pristine p(2×2)-reconstructed Si(100) with buckled dimers, surface Si atom (bonded to 3 Si, and to O of the adsorbate; 0.4 Å below the adsorbate-free surface's top heavy atom) beside intact adsorbed CF3COOH, at a coverage of 0.85/nm² | r²SCAN+rVV10 (remark: at best metastable, as a reacted form is lower) | shortest bond length Si-Si: 2.34 Å | longest bond length Si-Si: 2.35 Å | bond length Si-O (to the adsorbate): 1.72 Å
TiSi2(001) (Strukturbericht C54, clean surface), surface Si atom (bonded to 2 Si and 3 Ti, and to 2 C of the adsorbate; 0.1 Å below the adsorbate-free surface's top heavy atom) beside intact adsorbed CoCp(CO)2, at a coverage of 0.64/nm² | r²SCAN+rVV10 (remark: the thin slab distorts; the surface is metastable, as it has a lower form; at best metastable, as a reacted form is lower; a bond of the surface opens) | shortest bond length Si-Si: 2.48 Å | longest bond length Si-Si: 2.55 Å | shortest bond length Si-Ti: 2.50 Å | longest bond length Si-Ti: 2.71 Å | shortest bond length Si-C (to the adsorbate): 1.88 Å | longest bond length Si-C (to the adsorbate): 2.17 Å